Calculations on AlBN2 [Amm2] with rVV10 (remark: doubtful: the cell and its end members may not have kept one structure) yield a BN–AlN mixing energy (P-6m2 endmembers as reference) of 198.7 meV atom⁻¹.